Simulation summary

Compound	Symmetry	Method	Shortest center-to-vertex distance in the Fr coordination polyhedron [Å]	First-shell Fr bond distance (max.) [Å]
monoclinic FrAu2CuSe2	C2/m	DFT-r2SCAN	3.722	4.606